Computed values

indium phosphide (InP) [F-43m, No. 216], silicon on the phosphorus sublattice at the In-core 90° Shockley partial dislocation, Burgers vector 1/6⟨112⟩, line along ⟨110⟩, glide plane (111), core structure: glide set, with the double-period reconstruction, one defect per 16.7 Å of line; r²SCAN; nearest-neighbor distance of Si in bulk, q = -1 2.53 angstrom; Lowdin charge of Si, bulk defect in charge state -1 -0.29 e